DFT results

* Li16Zn8Al16Se37S2 in P1, neutral zinc vacancy, Zn-rich: r2SCAN+rVV10 defect formation enthalpy ΔHf 0.07 eV
* Al2Ge5O13 in P-1: r2SCAN+rVV10 bulk modulus 245 GPa
* Fe3Pt5Al in C2: r²SCAN modulus of elasticity in shear 67 GPa, Young's modulus of elasticity 181 GPa
* Zr4Cd2GaN2 in R3m: r²SCAN bulk modulus 125 GPa
* orthorhombic LaYO3, (121) facet: r2SCAN+rVV10 E_surf 1.32 J m-2
* Y3ScO6 in Ia-3, (111) facet: r²SCAN IE (semilocal DFT) 6.18 eV, electron affinity (semilocal DFT) 1.85 eV
* Zn3(BO3)2 in R3c: r²SCAN calculated min. direct gap 3.27 eV
* TaSi in Immm: r²SCAN density 10.60 g/cm3, energy above the convex hull of competing phases 91 meV/atom, cohesive energy Ec 6.80 eV/atom, N(EF) 0.14 per eV per atom
* Hf5SnN8 in C2/m: r²SCAN modulus of elasticity in shear 119 GPa, Young's modulus of elasticity 298 GPa
* LuScO3 in P63cm, (21-30) facet: r²SCAN E_surf 1.33 J m-2
* Zr2Si3 in Pmma: r²SCAN bulk modulus 136 GPa
* La2SiC in I-42d: r²SCAN density 5.54 g/cm3, energy above the convex hull of competing phases 30 meV/atom, cohesive energy Ec 5.58 eV/atom, N(EF) 0.42 per eV per atom